Compound  Case  Functional  Remark  Result
interstitial-type O defect near the boundary of non-crystalline SiO2 on non-crystalline InGaZnO4  1.8 Å from interface 1 in a-SiO2, bonded to 2 Si for q = +2 and to 2 Si for q = -2  HSE06  one site in one model; a metastable level; this method missed its lab check; includes rebonding  vertical level above valence band of amorphous InGaZnO4 (charge -1 to -2) 3.61 eV; relaxation energy after the vertical transition (charge -1 to -2) 1.42 eV; vertical level above valence band of amorphous InGaZnO4 (charge -2 to -1) 0.72 eV; relaxation energy after the vertical transition (charge -2 to -1) 1.47 eV; mass-weighted displacement ΔQ between the charge states (-1/-2) 10.1 amu^½ Å
N on O's site near the interface of amorphous Al2O3 on amorphous InGaZnO4  0.4 Å into the amorphous Al2O3 from interface 2, at a site bonded to 2 Al + 2 In  HSE06  one site in one model; includes a wider rearrangement of the stack; an unsure charge correction; this method missed its lab check; includes rebonding  vertical level above valence band of amorphous InGaZnO4 (charge +5 to +4) 2.79 eV; relaxation energy after the vertical transition (charge +5 to +4) 1.58 eV; mass-weighted displacement ΔQ between the charge states (+5/+4) 4.8 amu^½ Å